{"compound": "amorphous ternary oxide containing gallium and zinc in a mole ratio of 5 to 1", "system": "O atom (bonded to 2 Ga and 1 Zn; 3.32 Å from the defect) at an O vacancy (charge +2; the missing O was bonded to 3 Ga; nearest metals Ga at 1.8 Å, Ga at 2.4 Å, Ga at 2.6 Å, Ga at 2.9 Å and Ga at 3.3 Å)", "method": "HSE06 on r2SCAN geometries", "remark": "such values missed their lab check; a learned potential made the glass; includes a lasting rearrangement of the glass", "quadrupole coupling C_Q of ¹⁷O [MHz]": 4.65}
{"compound": "amorphous In-Ga oxide (In:Ga = 2:1)", "system": "O atom (bonded to 3 In; to 3 In and 1 Ga without the defect; 1.91 Å from the defect) at an O vacancy holding one H (charge +1; as H on metal; the missing O was bonded to 2 In and 2 Ga; nearest metals In at 1.9 Å, Ga at 2.0 Å, In at 2.1 Å, Ga at 2.9 Å and Ga at 3.6 Å)", "method": "r2SCAN", "remark": "such values missed their lab check; a learned potential made the glass; includes a lasting rearrangement of the glass; the sign means little, as η is near 1", "quadrupole coupling C_Q of ¹⁷O [MHz]": 4.30, "field-gradient asymmetry η": 0.95}
{"compound": "amorphous ternary oxide containing gallium and zinc in a mole ratio of 1 to 2", "system": "O atom (neighbours Ga at 1.81 Å (which has 4 O), Ga at 1.82 Å (4 O), Zn at 2.01 Å (4 O); 3.4 Å from the defect) at an O vacancy holding one H (charge +1; as H on metal; the missing O was bonded to 1 Ga and 3 Zn; nearest metals Zn at 1.8 Å, Zn at 1.9 Å, Zn at 2.8 Å, Ga at 3.0 Å and Zn at 3.2 Å)", "method": "LAK on r2SCAN geometries", "remark": "such values missed their lab check; a learned potential made the glass; includes a lasting rearrangement of the glass", "quadrupole coupling C_Q of ¹⁷O [MHz]": 4.35, "field-gradient asymmetry η": 0.79}
{"compound": "amorphous ternary oxide containing indium and gallium in a mole ratio of 1 to 5", "system": "O atom (bonded to 1 In and 2 Ga at 1.87 to 2.16 Å) (the lower in coupling of 2 such), sample 7, generated by quenching, no defect introduced", "method": "r2SCAN", "remark": "such values missed their lab check; a learned potential made the glass", "quadrupole coupling C_Q of ¹⁷O [MHz]": -5.42, "field-gradient asymmetry η": 0.86}
{"compound": "a-InGaZnO (In:Ga:Zn = 1:4:1)", "system": "O atom (bonded to 1 In and 2 Ga at 1.88 to 2.08 Å), sample 7, generated by quenching, no defect introduced", "method": "HSE06 on r2SCAN geometries", "remark": "such values missed their lab check; a learned potential made the glass", "quadrupole coupling C_Q of ¹⁷O [MHz]": 4.82}
{"compound": "a-InGaZnO (In:Ga:Zn = 3:2:1)", "system": "O atom (bonded to 2 In and 1 Ga at 1.82 to 2.10 Å), sample 7, generated by quenching, no defect introduced", "method": "HSE06 on r2SCAN geometries", "remark": "such values missed their lab check; a learned potential made the glass", "quadrupole coupling C_Q of ¹⁷O [MHz]": 5.33}
{"compound": "a-InGaZnO (In:Ga:Zn = 1:3:6)", "system": "O atom (bonded to 1 Ga and 2 Zn; 3.55 Å from the defect) at an O vacancy (charge +2; the missing O was bonded to 1 Ga and 3 Zn; nearest metals Ga at 2.0 Å, Zn at 2.1 Å, Zn at 2.7 Å, Zn at 2.8 Å and Ga at 3.4 Å)", "method": "LAK on r2SCAN geometries", "remark": "such values missed their lab check; a learned potential made the glass", "quadrupole coupling C_Q of ¹⁷O [MHz]": 4.21}
{"compound": "a-InGaZnO (In:Ga:Zn = 2:1:2)", "system": "O atom (bonded to 2 In and 1 Zn; to 3 In and 1 Zn without the defect; 3.62 Å from the defect) at an O vacancy (charge 0; the missing O was bonded to 2 In and 2 Ga; nearest metals In at 1.9 Å, Ga at 2.1 Å, Ga at 2.2 Å, In at 2.4 Å and Zn at 2.9 Å)", "method": "r2SCAN", "remark": "such values missed their lab check; a learned potential made the glass; it may ionize in a larger cell", "quadrupole coupling C_Q of ¹⁷O [MHz]": 5.07, "field-gradient asymmetry η": 0.26}
{"compound": "amorphous In-Ga-Zn oxide (In:Ga:Zn = 1:2:1)", "system": "O atom (bonded to 1 In, 2 Ga and 1 Zn; 2.62 Å from the defect) at an O vacancy with two H 2.2 and 4.7 Å away (charge +2; as one H on metal and a hydroxyl; the missing O was bonded to 2 In, 1 Ga and 1 Zn; the metals nearest to the vacant site are Zn at 2.0 Å, Ga at 2.1 Å, In at 2.5 Å, In at 2.9 Å and Ga at 3.2 Å)", "method": "HSE06 on r2SCAN geometries", "remark": "such values missed their lab check; a learned potential made the glass", "quadrupole coupling C_Q of ¹⁷O [MHz]": 3.03}
{"compound": "amorphous ternary oxide containing indium and zinc in a mole ratio of 1 to 2", "system": "O atom (bonded to 1 In and 3 Zn; 3.71 Å from the defect) at interstitial H (charge -1; as H on metal; nearest metals Zn at 1.7 Å, In at 2.0 Å, Zn at 2.7 Å, In at 2.8 Å and Zn at 2.9 Å)", "method": "LAK on r2SCAN geometries", "remark": "such values missed their lab check; a learned potential made the glass; usually not the lowest form at this charge; includes a lasting rearrangement of the glass", "quadrupole coupling C_Q of ¹⁷O [MHz]": 3.45}
{"compound": "a-InGaZnO (In:Ga:Zn = 2:3:1)", "system": "O atom (bonded to 1 In, 2 Ga and 1 Zn at 1.88 to 2.13 Å), sample 5, generated by quenching, no defect introduced", "method": "HSE06 on r2SCAN geometries", "remark": "such values missed their lab check; a learned potential made the glass", "quadrupole coupling C_Q of ¹⁷O [MHz]": -2.19}
{"compound": "amorphous ternary oxide containing gallium and zinc in a mole ratio of 2 to 1", "system": "O atom (bonded to 2 Ga and 1 Zn; 2.65 Å from the defect) at an O vacancy (charge +2; the missing O was bonded to 2 Ga and 2 Zn; nearest metals Ga at 2.2 Å, Zn at 2.4 Å, Ga at 2.4 Å, Zn at 2.7 Å and Zn at 2.8 Å)", "method": "HSE06 on r2SCAN geometries", "remark": "such values missed their lab check; a learned potential made the glass", "quadrupole coupling C_Q of ¹⁷O [MHz]": 6.43}
{"compound": "amorphous In-Zn oxide (In:Zn = 2:1)", "system": "O atom (bonded to 2 In and 2 Zn; 3.28 Å from the defect) at an O vacancy holding one H (charge +1; as H on metal; the missing O was bonded to 1 In and 2 Zn; nearest metals Zn at 1.9 Å, In at 1.9 Å, Zn at 2.4 Å, In at 3.4 Å and In at 3.5 Å)", "method": "HSE06 on r2SCAN geometries", "remark": "such values missed their lab check; a learned potential made the glass", "quadrupole coupling C_Q of ¹⁷O [MHz]": 5.84}
{"compound": "a-Ga2O3", "system": "O atom (bonded to 3 Ga; 3.59 Å from the defect) at an O vacancy (charge 0; the missing O was bonded to 3 Ga; nearest metals Ga at 1.4 Å, Ga at 1.8 Å, Ga at 2.2 Å, Ga at 2.8 Å and Ga at 3.0 Å)", "method": "HSE06 on r2SCAN geometries", "remark": "such values missed their lab check; a learned potential made the glass", "quadrupole coupling C_Q of ¹⁷O [MHz]": 4.80}
{"compound": "amorphous ternary oxide containing gallium and zinc in a mole ratio of 1 to 1", "system": "O atom (bonded to 1 Ga and 2 Zn; to 1 Ga and 3 Zn without the defect; 3.74 Å from the defect) at interstitial H (charge -1; as a hydroxyl; nearest metals Zn at 2.4 Å, Ga at 2.5 Å, Ga at 2.6 Å, Zn at 2.7 Å and Ga at 3.0 Å)", "method": "HSE06 on r2SCAN geometries", "remark": "such values missed their lab check; a learned potential made the glass; metals trap two of the electrons; includes a lasting rearrangement of the glass", "quadrupole coupling C_Q of ¹⁷O [MHz]": 4.71}
{"compound": "amorphous ternary oxide containing gallium and zinc in a mole ratio of 1 to 5", "system": "O atom (bonded to 4 Zn; 2.59 Å from the defect) at an O vacancy holding one H (charge -1; as H on metal; the missing O was bonded to 2 Ga and 1 Zn; nearest metals Ga at 1.4 Å, Ga at 1.6 Å, Zn at 1.7 Å, Zn at 3.2 Å and Zn at 3.3 Å)", "method": "r2SCAN", "remark": "such values missed their lab check; a learned potential made the glass; it may ionize in a larger cell; metals trap two of the electrons, and in HSE06 such forms are almost never as stable as charge +1", "quadrupole coupling C_Q of ¹⁷O [MHz]": -2.18, "field-gradient asymmetry η": 0.63}
{"compound": "a-InGaZnO4", "system": "O atom (bonded to 1 In, 1 Ga and 1 Zn; 2.56 Å from the defect) at an O vacancy holding one H (charge -1; as H on metal; the missing O was bonded to 2 Ga and 1 Zn; nearest metals Ga at 1.4 Å, Zn at 1.9 Å, Ga at 2.3 Å, Ga at 3.0 Å and Zn at 3.4 Å)", "method": "HSE06 on r2SCAN geometries", "remark": "such values missed their lab check; a learned potential made the glass; it may ionize in a larger cell; metals trap two of the electrons, and in HSE06 such forms are almost never as stable as charge +1", "quadrupole coupling C_Q of ¹⁷O [MHz]": 5.36}
{"compound": "amorphous ternary oxide containing indium and gallium in a mole ratio of 1 to 2", "system": "O atom (bonded to 2 In and 1 Ga at 1.86 to 2.35 Å), sample 4, generated by quenching, no defect introduced", "method": "r2SCAN", "remark": "such values missed their lab check; a learned potential made the glass", "quadrupole coupling C_Q of ¹⁷O [MHz]": 4.20, "field-gradient asymmetry η": 0.49}
{"compound": "amorphous ternary oxide containing indium and zinc in a mole ratio of 1 to 3", "system": "O atom (bonded to 1 In and 3 Zn at 1.94 to 2.11 Å), sample 5, generated by quenching, no defect introduced", "method": "HSE06 on r2SCAN geometries", "remark": "such values missed their lab check; a learned potential made the glass", "quadrupole coupling C_Q of ¹⁷O [MHz]": 0.76}
{"compound": "a-InGaZnO (In:Ga:Zn = 3:1:1)", "system": "O atom (bonded to 2 In and 2 Ga at 1.89 to 2.31 Å), sample 8, generated by quenching, no defect introduced", "method": "r2SCAN", "remark": "such values missed their lab check; a learned potential made the glass", "quadrupole coupling C_Q of ¹⁷O [MHz]": 1.73, "field-gradient asymmetry η": 0.56}
{"compound": "a-InGaZnO (In:Ga:Zn = 5:1:6)", "system": "O atom (bonded to 4 In; 3.96 Å from the defect) at interstitial H (charge -1; as H on metal; nearest metals Zn at 1.7 Å, In at 1.9 Å, Zn at 2.2 Å, Zn at 3.3 Å and In at 3.5 Å)", "method": "LAK on r2SCAN geometries", "remark": "such values missed their lab check; a learned potential made the glass; usually not the lowest form at this charge", "quadrupole coupling C_Q of ¹⁷O [MHz]": 2.14}
{"compound": "amorphous In2O3", "system": "O atom (bonded to 3 In; 3.79 Å from the defect) at an O vacancy holding one H (charge -1; as H on metal; the missing O was bonded to 3 In; nearest metals In at 1.7 Å, In at 1.9 Å, In at 2.2 Å, In at 3.3 Å and In at 3.7 Å)", "method": "HSE06 on r2SCAN geometries", "remark": "such values missed their lab check; a learned potential made the glass; the structure isn't a minimum in HSE06; it may ionize in a larger cell; metals trap two of the electrons, and in HSE06 such forms are almost never as stable as charge +1", "quadrupole coupling C_Q of ¹⁷O [MHz]": 5.61}
{"compound": "a-InGaZnO (In:Ga:Zn = 1:1:4)", "system": "O atom (bonded to 1 In and 3 Zn at 1.89 to 2.23 Å), sample 6, generated by quenching, no defect introduced", "method": "r2SCAN", "remark": "such values missed their lab check; a learned potential made the glass", "quadrupole coupling C_Q of ¹⁷O [MHz]": -2.22, "field-gradient asymmetry η": 0.78}